Calculated properties

Crystal	System	Functional	Remark	Result
bare (111)-oriented copper surface	Si atom (bonded to H and 3 N) of intact adsorbed SiH(NMe2)3, coverage 1.14 per nm²	r²SCAN ΔSCF on r²SCAN+rVV10 geometries	not checked against measurements	core-level Si 2p3/2 binding-energy shift (relative to Si bonded to H and 3 N in gaseous SiH(NMe2)3, after adding the adsorbate-free surface's work function) -0.13 eV; initial-state part of the Si 2p3/2 shift (relative to Si bonded to H and 3 N in gaseous SiH(NMe2)3, after adding the adsorbate-free surface's work function) 1.88 eV; final-state (screening) part of the Si 2p3/2 shift (relative to Si bonded to H and 3 N in gaseous SiH(NMe2)3, after adding the adsorbate-free surface's work function) -2.01 eV
amorphous SiO$_2$ with a surface OH density of 4.1 nm⁻²	Si atom (in SiH2; bonded to 2 H, and to 2 O of the surface) of the adsorbed product of the step O-H* + O-SiH2I* → (O)2SiH2* + HI (earlier: SiH2I2 binds at O-H and loses I as HI), coverage 0.69 per nm²	PBEsol ΔSCF on r²SCAN+rVV10 geometries	not checked against measurements; one small patch, and a learned potential made the glass; the surface is metastable, as it has a lower form; the product may have lower forms	Si 2p3/2 core-electron binding energy shift (ΔCEBE) from Si attached to 2 H and 2 I in an isolated SiH$_2$I$_2$ molecule 0.10 eV
bare (0001)-oriented ruthenium surface	Si atom (bonded to 3 C and Cl) of intact adsorbed SiMe3Cl, coverage 0.99 per nm²	RPBE ΔSCF on r²SCAN+rVV10 geometries	not checked against measurements; at best metastable, as a reacted form is lower	ΔBE(Si 2p3/2) vs. Si bonded to 3 C and Cl in Me3SiCl(g) after adding Φ of the adsorbate-free surface -0.74 eV
Mo(110) surface with a 1/2 ML (2×1) oxygen overlayer in threefold sites	Si atom (in C3H9Si; bonded to 3 C, and to O of the surface) of the adsorbed product of the step SiMe3(NMe2) → SiMe3* + NMe2*, coverage 0.89 per nm²	r²SCAN ΔSCF on r²SCAN+rVV10 geometries	not checked against measurements; the product may have lower forms	core-level Si 2p3/2 binding-energy shift (relative to Si bonded to N and 3 C in gaseous SiMe3(NMe2), after adding the adsorbate-free surface's work function) 0.27 eV; initial-state part of the Si 2p3/2 shift (relative to Si bonded to N and 3 C in gaseous SiMe3(NMe2), after adding the adsorbate-free surface's work function) 1.93 eV; final-state (screening) part of the Si 2p3/2 shift (relative to Si bonded to N and 3 C in gaseous SiMe3(NMe2), after adding the adsorbate-free surface's work function) -1.66 eV
bare alpha-Al$_2$O$_3$ (0001)	Si atom (bonded to 3 H and N; one of 2 alike) of intact adsorbed trisilylamine, coverage 0.73 per nm²	HSE06 ΔSCF on r²SCAN+rVV10 geometries	not checked against measurements; at best metastable, as a reacted form is lower	ΔBE(Si 2p3/2) vs. Si bonded to 3 H and N in SiH$_3$(NSi$_2$H$_6$)(g) -0.81 eV
RuAl(110) (clean surface)	Si atom (bonded to 4 Cl) of intact adsorbed SiCl4, coverage 1.00 per nm²	RPBE ΔSCF on r²SCAN+rVV10 geometries	not checked against measurements; at best metastable, as a reacted form is lower	Si 2p3/2 binding energy shift relative to Si bonded to 4 Cl in gas-phase SiCl$_4$, with the work function of the adsorbate-free surface added -2.16 eV
GaN(10-10) (clean surface)	Si atom (in ClH2Si; bonded to 2 H and Cl, and to N of the surface) of reacted SiH2Cl2 (split into ClH2Si (on Ga and N) and Cl (on Ga)), coverage 1.01 per nm²	r²SCAN ΔSCF on r²SCAN+rVV10 geometries	not checked against measurements; other products may be lower	Si 2p3/2 core-electron binding energy shift (ΔCEBE) from Si attached to 2 H and 2 Cl in an isolated SiH$_2$Cl$_2$ molecule -2.05 eV; Si 2p3/2 initial-state CLS (vs. Si bonded to 2 H and 2 Cl in gas-phase SiH$_2$Cl$_2$) -0.39 eV; Si 2p3/2 binding energy shift due to final-state effects (reference: Si attached to 2 H and 2 Cl in an isolated SiH$_2$Cl$_2$ molecule) -1.66 eV
clean Si(100)-p(2×2) with buckled dimers	Si atom (bonded to 3 C and Cl) of intact adsorbed SiMe3Cl, coverage 0.85 per nm²	HSE06 ΔSCF on r²SCAN+rVV10 geometries	not checked against measurements; at best metastable, as a reacted form is lower; less sure, as electrons probably drifted into a level that the hole pulls down	Si 2p3/2 binding energy shift relative to Si bonded to 3 C and one Cl in gas-phase SiMe3Cl 0.07 eV
bare cubic TaN(100), distorted	Si atom (bonded to N and 3 C) of intact adsorbed SiMe3(NMe2), coverage 0.65 per nm²	r²SCAN ΔSCF on r²SCAN+rVV10 geometries	not checked against measurements; the thin slab distorts; the surface is metastable, as it has a lower form; the slab is probably too thin, so it may be 0.4 eV off; at best metastable, as a reacted form is lower; the hole is probably overscreened in this small cell	core-level Si 2p3/2 binding-energy shift (relative to Si bonded to N and 3 C in gaseous SiMe3(NMe2), after adding the adsorbate-free surface's work function) -0.06 eV; final-state (screening) part of the Si 2p3/2 shift (relative to Si bonded to N and 3 C in gaseous SiMe3(NMe2), after adding the adsorbate-free surface's work function) -1.83 eV
bare (111)-oriented rhodium surface	Si atom (bonded to 4 C) of intact adsorbed SiMe4, coverage 1.01 per nm²	PBEsol ΔSCF on r²SCAN+rVV10 geometries	not checked against measurements; the hole is probably overscreened in this small cell	core-level Si 2p3/2 binding-energy shift (relative to Si bonded to 4 C in gaseous SiMe4, after adding the adsorbate-free surface's work function) -0.67 eV
β-Si$_3$N$_4$ (0001) surface without adsorbates	Si atom (in Cl3Si; bonded to 3 Cl, and to N of the surface) of reacted SiCl4 (split into Cl3Si (on N and Si) and Cl (on Si)), coverage 0.67 per nm²	PBEsol ΔSCF on r²SCAN+rVV10 geometries	not checked against measurements; the surface is metastable, as it has a lower form; other products may be lower	shift in Si 2p3/2 core ionisation energy relative to silicon attached to 4 Cl in SiCl$_4$ gas -0.95 eV
pristine monoclinic HfO$_2$(-111)	Si atom (in C4H12NSi; bonded to 2 H and N, and to O of the surface) of reacted SiH2(NHtBu)2 (split into C4H12NSi (on Hf and O) and C4H10N (on Hf)), coverage 0.76 per nm²	r²SCAN ΔSCF on r²SCAN+rVV10 geometries	not checked against measurements; other products may be lower	core-level Si 2p3/2 binding-energy shift (relative to Si bonded to 2 H and 2 N in gaseous SiH2(NHtBu)2) 0.88 eV; initial-state part of the Si 2p3/2 shift (relative to Si bonded to 2 H and 2 N in gaseous SiH2(NHtBu)2) 1.96 eV; final-state (screening) part of the Si 2p3/2 shift (relative to Si bonded to 2 H and 2 N in gaseous SiH2(NHtBu)2) -1.08 eV